Simulation summary

Calculations on Mn2FeCo2IrAl2 (P-4m2) with r2SCAN yield a log moment slope with log volume of 1.21 and a hydrostatic bulk modulus of 162 GPa.